Computed values

RPA@PBEsol//r2SCAN+rVV10 predicts that the reaction H2S(g) → S(surface) + H2(g) on S-adsorbed Ge(100) (θ = 1.6 S/nm², clean starting surface: p(2×2), buckled dimers) (1.28 nm² surface cell) (remark: r2SCAN+rVV10 missed its lab check on metals; a rebuilt layer, which a real surface needn't reach) has a mean reaction energy (from zero up to this coverage) of -0.84 eV. rev-vdW-DF2//r2SCAN+rVV10 predicts that the reaction F(g) → F(surface) on initially bare Ag(111), after adsorbing 13.9 F per nm² (0.86 nm² cell) (remark: r2SCAN+rVV10 missed its lab check; a rebuilt layer, which a real surface needn't reach) has a mean reaction energy (from zero up to this coverage) of -3.39 eV. HSE06//r2SCAN+rVV10 gives the reaction O(surface) + H2S(g) → S(surface) + H2O(g) on initially bare bixbyite Y2O3(111), after replacing 4.6 O per nm² by S (1.94 nm² cell) (remark: not checked against measurements; a rebuilt layer, which a real surface needn't reach) a mean reaction energy (from zero up to this coverage) of -0.04 eV and a mean reaction energy (from 3.1 per nm² up to this coverage) of 0.19 eV. HSE06//r2SCAN+rVV10 gives the reaction Cl(g) → Cl(surface) on Cl adsorbed on clean diamond C(100)-2×1 with unbuckled dimers, 15.8 atoms/nm² (1.01 nm² surface cell) (remark: r2SCAN+rVV10 missed its lab check on metals; a rebuilt layer, which a real surface needn't reach; r2SCAN+rVV10's magnetism here may be an artefact) a mean reaction energy (from zero up to this coverage) of -2.05 eV.